ordered Sn0.5Si0.5Ge2N4 (#6); DFT-LDA; excess enthalpy over a mechanical mixture of P21/m SnGe2N4 and P21/m SiGe2N4: 43.47 meV/atom